DFT results

4H-SiC [P6<sub>3</sub>mc], Ti<sub>Si</sub>-O<sub>i</sub> complex, 4H polytype, charge -1, spin 1/2, on the quasi-cubic site of Si, about Cs symmetry, nucleus: Si with 4 C at 1.84 to 1.91 Å, 2.97 Å from the atom with the most spin, mean of 2 alike | r2SCAN on HSE06 geometries (remark: this charge is never the stable one; sensitive to the k-mesh; rough, as it's sensitive to the k-mesh; the isotropic part lacks core polarization) | ²⁹Si isotropic hyperfine coupling constant: -6.90 MHz | axial component b of the ²⁹Si hyperfine tensor (A∥ = a + 2b): -2.09 MHz